Within r²SCAN+rVV10, C18H24N2O10S2 [P-1] is found to have an average volume of carbon atoms by Bader partitioning of 9.3 Å^3, an average volume of hydrogen atoms by Bader partitioning of 4.6 Å^3, an average volume of oxygen atoms by Bader partitioning of 17.3 Å^3, an average volume of nitrogen atoms by Bader partitioning of 12.7 Å^3 and an average volume of sulfur atoms by Bader partitioning of 4.9 Å^3.
Within r²SCAN+rVV10, Zr3Te2 [I4/mmm] is found to have an average volume of zirconium atoms by Bader partitioning of 19.8 Å^3 and an average volume of tellurium atoms by Bader partitioning of 34.3 Å^3.
C16Cl6F4 [P21/c, #14] was studied in r²SCAN+rVV10, where its average volume of carbon atoms by Bader partitioning equals 8.6 Å^3, its average volume of chlorine atoms by Bader partitioning equals 27.3 Å^3 and its average volume of fluorine atoms by Bader partitioning equals 14.3 Å^3.
K5Na(S2O6)2Cl2 [P4/mnc, #128] was studied in r²SCAN, where its average volume of potassium atoms by Bader partitioning equals 20.7 Å^3, its average volume of sodium atoms by Bader partitioning equals 8.1 Å^3, its average volume of sulfur atoms by Bader partitioning equals 5.4 Å^3, its average volume of chlorine atoms by Bader partitioning equals 33.4 Å^3 and its average volume of oxygen atoms by Bader partitioning equals 18.2 Å^3.
C4H12N18O4Zn [P21/c, #14] was studied in r²SCAN+rVV10, where its average volume of zinc atoms by Bader partitioning equals 9.2 Å^3, its average volume of carbon atoms by Bader partitioning equals 4.9 Å^3, its average volume of oxygen atoms by Bader partitioning equals 18.4 Å^3, its average volume of nitrogen atoms by Bader partitioning equals 12.3 Å^3 and its average volume of hydrogen atoms by Bader partitioning equals 1.9 Å^3.
Cs2Ag2Ni(SCN)6·2H2O [P21/c] was studied in r²SCAN+rVV10, where its average volume of hydrogen atoms by Bader partitioning equals 1.9 Å^3 and its average volume of sulfur atoms by Bader partitioning equals 26.6 Å^3.
BaAu2 [P6/mmm, #191] was studied in r²SCAN, where its average volume of barium atoms by Bader partitioning equals 26.3 Å^3 and its average volume of gold atoms by Bader partitioning equals 29.4 Å^3.
Within r²SCAN, Sc3ZnIn [Cmcm] is found to have an average volume of scandium atoms by Bader partitioning of 15.1 Å^3, an average volume of zinc atoms by Bader partitioning of 26.4 Å^3 and an average volume of indium atoms by Bader partitioning of 33.8 Å^3.
Within r²SCAN+rVV10, C2H7IN6 [Pna21, #33] is found to have an average volume of carbon atoms by Bader partitioning of 7.5 Å^3, an average volume of hydrogen atoms by Bader partitioning of 4.7 Å^3, an average volume of nitrogen atoms by Bader partitioning of 13.5 Å^3 and an average volume of iodine atoms by Bader partitioning of 56.9 Å^3.
Within r²SCAN, TaRuOsAl [F-43m, #216] is found to have an average volume of tantalum atoms by Bader partitioning of 12.0 Å^3, an average volume of ruthenium atoms by Bader partitioning of 18.7 Å^3, an average volume of osmium atoms by Bader partitioning of 22.8 Å^3 and an average volume of aluminum atoms by Bader partitioning of 5.1 Å^3.
Within r²SCAN+U, NpMoO4(OH)2 [P-1, #2] is found to have an average volume of neptunium atoms by Bader partitioning of 15.6 Å^3, an average volume of molybdenum atoms by Bader partitioning of 9.6 Å^3, an average volume of oxygen atoms by Bader partitioning of 14.0 Å^3 and an average volume of hydrogen atoms by Bader partitioning of 2.1 Å^3.
CaMg5Ag2 [Immm, #71] was studied in r²SCAN, where its average volume of calcium atoms by Bader partitioning equals 16.9 Å^3, its average volume of magnesium atoms by Bader partitioning equals 13.3 Å^3 and its average volume of silver atoms by Bader partitioning equals 51.8 Å^3.
Within r²SCAN, YPdP [P21/m, #11] is found to have an average volume of yttrium atoms by Bader partitioning of 14.3 Å^3, an average volume of palladium atoms by Bader partitioning of 18.9 Å^3 and an average volume of phosphorus atoms by Bader partitioning of 20.5 Å^3.
Ba6PTe2I3 [C2/m, #12] was studied in r²SCAN+rVV10, where its average volume of barium atoms by Bader partitioning equals 30.7 Å^3, its average volume of phosphorus atoms by Bader partitioning equals 44.7 Å^3, its average volume of tellurium atoms by Bader partitioning equals 53.9 Å^3 and its average volume of iodine atoms by Bader partitioning equals 53.5 Å^3.
Pt2Ag3Au3 [Immm, #71] was studied in r²SCAN, where its average volume of platinum atoms by Bader partitioning equals 17.4 Å^3, its average volume of silver atoms by Bader partitioning equals 15.0 Å^3 and its average volume of gold atoms by Bader partitioning equals 18.0 Å^3.
Within r²SCAN+rVV10, Na6SnCl8 [Fm-3m, #225] is found to have an average volume of sodium atoms by Bader partitioning of 9.2 Å^3, an average volume of tin atoms by Bader partitioning of 21.3 Å^3 and an average volume of chlorine atoms by Bader partitioning of 34.5 Å^3.